compound & space group & system & functional & ionisation energy [eV] \\
\hline
InGa2P3 & P63mc & (10-10)-oriented surface, 3.4 Å film & HSE06@PBE & 5.81 \\